Simulation summary

Q: What does r2SCAN+U give for K2LiCoF6 in Fm-3m, cubic?
A: The spin polarisation of the current along its most favourable direction is 0.0 %, the maximal altermagnetic spin-splitting energy is 0.00 eV and the average AM spin splitting is 0.000 eV.

Q: What does r2SCAN+rVV10 give for TlCuF3 in I4/mcm, tetragonal?
A: The spin polarisation of the current along its most favourable direction is 0.0 %, the maximal altermagnetic spin-splitting energy is 0.00 eV, the average AM spin splitting is 0.000 eV and the E(lowest non-altermagnetic order) − E(lowest altermagnetic order) is -22.1 meV per magnetic atom.

Q: What does r2SCAN meta-GGA give for Mn5FeCo2As2 in P42/mmc?
A: The spin polarisation of the current along its most favourable direction is 18 %, the maximal altermagnetic spin-splitting energy is 0.78 eV, the average AM spin splitting is 0.114 eV and the E(lowest non-altermagnetic order) − E(lowest altermagnetic order) is 89.2 meV per magnetic atom.

Task: estimate the r2SCAN meta-GGA result for MnFeScTe3 in P-6c2.
Answer: spin polarisation of the current along its most favourable direction 0.0 %, maximal altermagnetic spin-splitting energy 0.35 eV and E(lowest non-altermagnetic order) − E(lowest altermagnetic order) 4.5 meV per magnetic atom